Task: estimate the PBE+D3(BJ) result for VWO4 [P-6m2].
Answer: density 7.500 g/cm³, mean distance to the nearest neighbour 2.002 Å, lattice constant a 2.793 Å, lattice constant c 9.791 Å and mean distance from the V site to its 6 nearest neighbours 1.967 Å

Q: What does r²SCAN give for VNiO3 [Cmcm]?
A: The density is 3.851 g/cm³, the mean distance to the nearest neighbour is 1.822 Å, the lattice constant a is 5.329 Å, the lattice constant b is 9.685 Å, the lattice constant c is 5.268 Å and the mean distance from the Ni site to its 5 nearest neighbours is 1.991 Å.

Q: What does GGA-PBEsol give for B2 RhY (-2.25% uniaxial strain along [001])?
A: The density is 8.278 g/cm³, the mean distance to the nearest neighbour is 2.924 Å, the shortest distance from Y to its first shell of neighbours is 2.924 Å, the longest distance from Y to its first shell of neighbours is 2.924 Å and the mean transverse strain is 0.892 %.

Task: estimate the GGA-PBE result for SiO2 [I41/amd] (at 1.5 GPa).
Answer: density 3.787 g/cm³, mean distance to the nearest neighbour 1.769 Å and shortest distance from Si to another atom 1.769 Å
Experiment gives SiO2 (tridymite, orthorhombic) at ambient pressure a density of 2.27 g/cm³.

Q: What does rev-vdW-DF2 give for Pb2Si3C4Ge [R3m]?
A: The density is 6.654 g/cm³, the mean distance to the nearest neighbour is 2.050 Å, the lattice constant a is 3.215 Å, the lattice constant c is 51.78 Å and the mean distance from the Pb site to its first shell of neighbours is 2.258 Å.

Q: What does r²SCAN give for InP [I4/mcm]?
A: The density is 5.769 g/cm³, the mean distance to the nearest neighbour is 2.722 Å, the lattice constant a is 7.012 Å, the lattice constant c is 6.829 Å and the mean distance from the P site to its 2 nearest neighbours is 2.613 Å.
Experiment gives InP (F-43m) a density of 4.79 g/cm³ (theoretical density).

Task: estimate the GGA-PBEsol result for MnBO3 [R-3c].
Answer: density 4.265 g/cm³, mean distance to the nearest neighbour 1.512 Å, lattice constant a 4.609 Å, lattice constant c 14.45 Å and mean distance from the Mn site to its 6 nearest neighbours 2.016 Å

Q: What does GGA-PBEsol give for WSeO6 [Fm-3m]?
A: The density is 6.149 g/cm³, the mean distance to the nearest neighbour is 1.776 Å, the lattice constant a is 7.291 Å and the mean distance from the Se site to its 5 nearest neighbours is 1.761 Å.